DFT results

Calculations on ZB GaN containing 33.3% erbium (cation basis) (zero pressure, one Ga32Er16N48 SQS) with r2SCAN+rVV10 (remark: the same calculation in HSE06 missed its lab check; 4f levels left out) yield a computed band gap (counting any defect levels) of 2.2 eV.
With r2SCAN+rVV10, we obtain for wurtzite AlN co-doped with Ca (25% of cation sites) and Ti (25% of cation sites) (zero pressure, one Al24Ca12Ti12N48 SQS) (remark: the same calculation in HSE06 missed its lab check) a computed band gap (counting any defect levels) of 1.6 eV.
Calculations on polar orthorhombic (Pca21) Hf0.5Zr0.5O2 with Y on 6.25% of the cation sites and compensating vacancies on 1.56% of the O sites (biaxially strained (+2%) (001) film, single Hf15Zr15Y2O63 SQS, coherent polarization reversal, O-crossing path through Pbcm (cation planes traversed)) with HSE06 on r2SCAN+rVV10 geometries yield a computed band gap (at the transition state) of 4.7 eV.
With r2SCAN+rVV10, we obtain for wurtzite AlN with 4.17% B on the cation sublattice ((0001) film, in-plane biaxial strain -1%, a single quasi-random Al46B2N48 configuration) (remark: the same calculation in HSE06 missed its lab check) a computed band gap (counting any defect levels) of 5.1 eV.
With HSE06 hybrid DFT, we obtain for Hf0.5Zr0.5O2 in the polar orthorhombic Pca2_1 structure with Y replacing 6.25% and Ce replacing 3.12% of the cations, charge-balanced by vacancies on 1.56% of the O sites (zero pressure, one Zr15Hf14Y2CeO63 SQS) (remark: not checked against measurements) a computed band gap (counting any defect levels) of 3.8 eV.
Calculations on wurtzite Ga0.75Sc0.25N with 12.5% In on the cation sublattice (σ = 0, Ga30Sc12In6N48 SQS (one configuration), homogeneous P reversal, wurtzite → h-BN-like → inverted wurtzite) with HSE06 on r2SCAN+rVV10 geometries yield a computed band gap (at the transition state) of 2.5 eV.
With DFT-LDA, we obtain for antipolar orthorhombic Pbca HfO2 with a calcium cation fraction of 3.12% and a compensating oxygen-vacancy concentration of 1.56% of O sites (on a (001) polar-phase template at +1% epitaxial strain, in its own energetically favored orientation, one Hf31CaO63 quasirandom configuration) (remark: not checked against measurements) a computed band gap (counting any defect levels) of 3.8 eV.
With HSE06 on r2SCAN+rVV10 geometries, we obtain for polar orthorhombic (Pca21) ZrO2 with Al on 6.25% of the cation sites and compensating vacancies on 1.56% of the O sites (stress-free, one quasi-random Zr30Al2O63 cell) (remark: not checked against measurements) a computed band gap (counting any defect levels) of 5.2 eV.